DFT results

When Sc4BiS2 (R-3m) is calculated with DFT-r2SCAN, the mass per unit volume is 5.04 g/cc, the signed distance to the hull of all other phases (positive above) is 152 meV atom⁻¹, the cohesive energy Ec is 4.82 eV atom⁻¹ and the electronic density of states at the Fermi level N(EF) is 0.64 per eV per atom.